Computed values

crystal & symmetry & case & method & remark & result \\
\hline
the reaction Zn(C2H5)(acac)* → Zn(acac)* + C2H5* on Rh(111) & - & acac: acetylacetonate & r2SCAN+rVV10//rev-vdW-DF2 & this method puts whole depositions too far uphill; the slab's lower magnetic state isn't used & energy change of the surface reaction, each species adsorbed on its own -0.07 eV \\
CH$_2$CCCCH$_2$* on mixed Ru/Si-terminated RuSi(110) (CsCl structure) & - & - & rev-vdW-DF2 & - & ΔZPE of adsorption 0.08 eV; net charge of the adsorbed species by Bader analysis -1.56 e; ΔΦ upon adsorption (1 adsorbate per 0.97 nm²) -0.53 eV; ω$_{max}$ of the adsorbate (harmonic) 3092 cm^-1 \\
Hf-alloyed anatase TiO$_2$ with 1 Hf on the Ti sublattice per 8 formula units & - & (101) epilayer with +2% biaxial strain, sp. gr. P1 & r2SCAN+rVV10 & not checked against measurements & fraction of O character at the top of the valence band 0.96; normalised weight w_Ti at the conduction band edge 0.97 \\
tetragonal (P42/nmc) Hf$_{0.5}$Zr$_{0.5}$O$_2$ doped with 3.12 at.% Ce (cation basis) & - & cell and ions relaxed to zero stress, single Zr$_{16}$Hf$_{15}$CeO$_{64}$ SQS cell & r2SCAN+rVV10 & this method missed its lab check; functionals disagree widely & mean static k value at fixed strain 59.2; smallest principal component of the clamped static dielectric tensor 18.3; intermediate principal value of the clamped static dielectric tensor 77.0; ε$_{max}$^S (static, largest principal value) 82.2 \\
gas-phase dissociation AlMe(NCO) → Al(NCO) + CH3 & - & - & PBE0-D3(BJ)//ωB97X-D3(BJ) & not checked against measurements & bond dissociation energy (BDE) at 0 K 1.63 eV \\
acid hydrolysis of the Si–N bond in the silicon nitride cluster model Si(NH$_2$)$_2$(OH)-NH$_2$ by H$_3$O⁺ in aqueous solution & - & 1 M etchant, 3 more waters treated explicitly, associative channel & PBE0-D3(BJ)/SMD//B3LYP-D4 & this method missed its lab check; ωB97M-V's Si-N barriers are far below those from measured etch rates & maximum Gibbs energy rise from the reactants or any minimum to a later transition state at 25 °C 33.8 kJ mol⁻¹; log10 of the Eyring rate constant per bond (s⁻¹) at 25 °C and 1 M etchant 6.9 \\
layered hexagonal phase of GaN with an indium cation fraction of 8.33%, constrained to stay flat & - & cell and ions relaxed to zero stress, single Ga$_{44}$In$_4$N$_{48}$ SQS cell & r2SCAN+rVV10 & - & mean Ga charge state from Bader partitioning, positive for electron loss 1.70 e; mean In charge state from Bader partitioning, positive for electron loss 1.65 e; mean N charge state from Bader partitioning, positive for electron loss -1.70 e \\
gas-phase reaction Nb((CH3)3CN)(N(CH3)2)3 → Nb(N(CH3)2)3 + (CH3)3CN & - & - & ωB97M-V//PBE0-D3(BJ) & not checked against measurements; unsure, as CCSD(T) disagrees; a species has a lower, rearranged form & enthalpy change for the reaction at 298 K 538.2 kJ mol⁻¹ \\
hydroxylated α-Al2O3(0001), with 15.3 bridging OH per nm² & - & reaction O-H* + Hf(OtBu)4 → O-Hf(OtBu)3* + tBuOH (first ligand exchange), 1.37 nm² cell & ωB97M-V//r2SCAN+rVV10 & r2SCAN+rVV10 missed its lab check on barriers & overall kinetic barrier for reaction and desorption (largest cumulative climb between any state and a later one) 0.54 eV \\
the gas-phase dissociation IrFCl → IrCl + F & - & - & ωB97M-V//ωB97X-D3(BJ) & not checked against measurements & bond dissociation energy (BDE) at 0 K 4.62 eV \\
gaseous WF4(NH2) & - & name: amidotetrafluorotungsten & ωB97M-V without VV10//ωB97X-D3(BJ) & - & dipole moment 2.57 D \\
amorphous oxide with a metal composition of In:Ga:Zn = 3:2:1 & - & Ga atom (with a share of the trapped electrons; neighbours O at 1.87, 1.91 and 1.93 Å; nearest metal In at 2.68 Å; 1.56 Å from the defect) at an O vacancy holding one H (charge -1; as H on metal; the missing O was bonded to 3 In and 1 Ga; nearest metals Ga at 1.6 Å, In at 1.7 Å, In at 2.3 Å, In at 2.5 Å and Ga at 3.7 Å) & r²SCAN & such values missed their lab check; a learned potential made the glass; it may ionize in a larger cell; metals trap two of the electrons, and in HSE06 such forms are almost never as stable as charge +1 & ⁷¹Ga quadrupolar coupling constant C_Q -19.9 MHz; EFG asymmetry parameter η 0.32 \\
bixbyite diindium trioxide & Ia-3, #206 & $\mathrm{As_{i}}$ & r2SCAN with HSE06 band edges + a hydrogenic model with r2SCAN's band mass & a lower state may be missing; the host's gap may be too narrow & (+2/+1) thermodynamic transition level above the valence band edge 2.50 eV; (+2/+1) thermodynamic transition level below the conduction band edge 0.10 eV; (+1/0) thermodynamic transition level above the valence band edge 2.58 eV; (+1/0) thermodynamic transition level below the conduction band edge 0.03 eV \\
bare W(110) & - & reaction Hf(NEtMe)4 → Hf(NEtMe)3* + NEtMe* (Hf(NEtMe)4 = tetrakis(ethylmethylamido)hafnium) at a full inhibitor layer of butanal (bound by butanal → C4H7O* + ½ H2; 4.0 per nm²), less one molecule per cell,, 1.48 nm² cell, gas at 10 Pa & transition-state theory on optB88-vdW//r2SCAN+rVV10 & not checked against measurements; from a constrained structure, not a true saddle; the final products' energy is unknown; with estimated vibrations & log10 of net reaction events per site per second at 150 °C, disregarding competing reactions -36.6; log10 of net reaction events per site per second at 250 °C, disregarding competing reactions -31.0; log10 of net reaction events per site per second at 350 °C, disregarding competing reactions -27.1 \\
near-interface N-Si2 dangling bond in the Si$_3$N$_4$/Si(001) system & - & 0.1 Å into the amorphous Si3N4 from interface 1, total charge 0, reaction: N• + H2 → N-H + H & HISS + transition-state theory with a kT/h prefactor & one path at one site in one model; the released atom ends up bonded, not free; a carrier stays in the bands, so the reacting atoms have another charge; not checked against measurements & base-10 logarithm of the zero-point-corrected forward rate in s⁻¹ at 125 °C 4.4; base-10 logarithm of the zero-point-corrected forward rate in s⁻¹ at 400 °C 8.1; log10 k_−1 (k_−1 in s⁻¹, reverse step, ZPE-corrected) at 125 °C -4.4; log10 k_−1 (k_−1 in s⁻¹, reverse step, ZPE-corrected) at 400 °C 2.9 \\
the reaction cyclo[C(CCH)CCHCHCH]* → cyclo[C(C)CCHCHCH]* + CH* on Ni/Si-terminated NiSi(111) & - & - & rev-vdW-DF2 & not checked against measurements; the surface itself rearranges & energy change of the surface reaction, each species adsorbed on its own 0.37 eV \\
CHNH$_2$* dissociation into NH$_2$* and CH* on Mo(111) & - & - & RPBE//rev-vdW-DF2 & not checked against measurements & energy change of the surface reaction, each species adsorbed on its own -1.16 eV \\
P adatom on free-standing phosphorene & - & - & rev-vdW-DF2 & not checked against measurements & binding energy of the free neutral atom to the sheet (positive if bound) 2.16 eV \\
unpassivated Si(100) reconstructed into asymmetric dimers with p(2×2) periodicity & - & band of the rock of CH3 bonded to N (mixed with the rock of CH3 bonded to C; the lower in wavenumber of 2 such; 7 modes per cell) at the reacting site after the step Hf(NEtMe)4 → Hf(NEtMe)3* + NEtMe*, 1.2 nm² surface cell & r2SCAN+rVV10 & the product may have lower forms & harmonic wavenumber of the lowest mode in the band 1090 cm^-1; highest harmonic frequency in the band 1139 cm^-1 \\
SiO$_2$ on the basal planes of 4H-SiC & - & C atom (bonded to 1 C at 1.38 Å and 2 Si at 1.84 to 1.87 Å; bonded to the added C; 3.3 Å into the 4H-SiC from the interface at the C face (000-1) of 4H-SiC) at interstitial C (charge 0; 2.4 Å into the 4H-SiC from the interface at the C face (000-1) of 4H-SiC) in a stack & HSE06 ΔSCF & atoms' shifts narrowly missed their lab check; one small model of the interface & C 1s XPS chemical shift from the mean binding energy in the defect-free 4H-SiC interior 0.39 eV \\
LiNi$_2$Sn & Fm-3m, #225 & r2SCAN-relaxed structure & r2SCAN+SOC + Boltzmann transport with a constant mean free path & the same calculation in r2SCAN missed its lab check; the lattice has imaginary phonons at 295 K in one or more functionals & 1/(e·abs(mean R$_H$)) at 295 K 68.7 ×10²² cm⁻³; μ$_H$/λ at 295 K (mean free path λ in nm) 0.123 cm²/Vs \\
PF adsorbed on NiAl(110) exposing both Al and Ni atoms & - & - & RPBE//rev-vdW-DF2 & the same calculation in rev-vdW-DF2 missed its lab check & E$_{form}$ (ref. HF(g), PH$_3$(g), H$_2$(g)) -0.78 eV \\
amorphous oxide with a metal composition of In:Ga:Zn = 2:1:1 & - & O atom (bonded to 3 In at 2.07 to 2.12 Å), sample 4, generated by quenching, no defect introduced & r2SCAN with semicore states & such values missed their lab check; a learned potential made the glass & ¹⁷O quadrupolar coupling constant C_Q -3.69 MHz \\
zircon-type hafnium(IV) silicate & - & $\mathrm{Al_{Si}}$, charge 0, spin 1/2, about Cs symmetry, nucleus: Si with 4 O at 1.62 to 1.64 Å, 3.95 Å from the atom with the most spin & DD-PBE0 on HSE06 geometries & a lower, rearranged state exists & integrated spin magnetization in the atom's Voronoi volume 0.000 electrons \\
the gas-phase dissociation Mo(MeCp)2⁺ → Mo(MeCp)⁺ + MeCp & - & - & ωB97M-V//ωB97X-D3(BJ) & not checked against measurements & 0 K dissociation energy 5.33 eV \\
bcc W(110)/melt-quenched Ti$_2$ON/bcc W(110) junction with a Ti$_2$ON thickness of about 10 Å & - & lowest-energy structure of 3 small-cell samples, stack written from bottom to top, close-packed directions parallel & LDA + Landauer transport & the same calculation in r2SCAN missed its lab check on sharp joins of pure metals; a learned potential made the glass; the film has reacted with the leads; its magnetic state is unsure & spin-up specific resistance 9.94 fΩ m²; spin-resolved specific resistance (spin down) 9.94 fΩ m² \\
c-[CH(O)CHCHCHCH]* + O* → c-[CCHCH(O)CHCH]* + OH* on Ir(211) & - & - & rev-vdW-DF2 & not checked against measurements & energy change of the surface reaction, each species adsorbed on its own 0.68 eV \\
AlH$_3$(N(CH$_3$)$_3$) surface species on Al-terminated RuAl(100) & - & - & RPBE//rev-vdW-DF2 & the same calculation in rev-vdW-DF2 missed its lab check on binding energies & harmonic Gibbs free energy of adsorption at 10 Pa and 200 °C 0.14 eV; harmonic Gibbs free energy of adsorption at 10 Pa and 300 °C 0.43 eV; harmonic Gibbs free energy of adsorption at 10 Pa and 400 °C 0.71 eV \\
SiO$_2$(101) (α-cristobalite) with 4.9 F nm⁻² & - & ligand transfer F* + SOCl2 → Cl* + SOFCl, which hands Cl to a top Si atom (originally bonded to 3 O and 1 F), 1.63 nm² supercell & transition-state theory on ωB97M-V//r2SCAN+rVV10 with a CCSD(T) cluster correction & r2SCAN+rVV10 missed its lab check on barriers & log10 of the rate of passing over the activation barrier in s⁻¹ per available site, gas reactant at 1 Torr, 150 °C -26.4; log10 of the rate of passing over the activation barrier in s⁻¹ per available site, gas reactant at 1 Torr, 250 °C -21.2; log10 of the rate of passing over the activation barrier in s⁻¹ per available site, gas reactant at 1 Torr, 350 °C -17.6; log10 of the rate coefficient in s⁻¹ for crossing the activation barrier from the adsorbed state, 150 °C -18.6; log10 of the rate coefficient in s⁻¹ for crossing the activation barrier from the adsorbed state, 250 °C -12.8; log10 of the rate coefficient in s⁻¹ for crossing the activation barrier from the adsorbed state, 350 °C -8.8 \\
free-standing (111) slab of polar orthorhombic (Pca21) Hf$_{0.5}$Zr$_{0.5}$O$_2$ with 5 cation layers & - & polarization along c, alternating Hf and Zr planes, 1 O per 45 Å² cell on each surface replaced by 2 Cl each & r2SCAN on r2SCAN+rVV10 geometries & not checked against measurements; it may have no barrier to the lower form; only metastable & vacuum level step across the film (positive-polarization side minus negative-polarization side) -2.21 eV \\
antiparallel HfS$_2$/GaS heterobilayer with AbbA CbA stacking (HfS$_2$ on top) & - & sites labeled bottom to top, uppercase for anions and lowercase for cations, strained to the same lattice parameter & HSE06-D3(BJ) on r2SCAN+rVV10 geometries & not checked against measurements; sensitive to the layer spacing, which this method didn't relax & energy with respect to the AbbA BaC stacking configuration -17.58 meV per unit cell \\
SiClI$_2$(ads) → SiI$_2$(ads) + Cl(ads) on Si-terminated tetragonal WSi$_2$(112) & - & - & harmonic transition-state theory on r2SCAN+rVV10//rev-vdW-DF2 & the same calculation in rev-vdW-DF2 missed its lab check on barriers; no saddle was found on the path & 200 °C forward rate constant, log10(k/s⁻¹) 11.0; 300 °C forward rate constant, log10(k/s⁻¹) 11.4; 400 °C forward rate constant, log10(k/s⁻¹) 11.7 \\